optB88-vdW//rev-vdW-DF2 gives the elementary step BH3* + * → BH2* + H* on Ru(10-11) (remark: not checked against measurements) a surface reaction energy ΔE, each adsorbate in its own cell of -0.26 eV.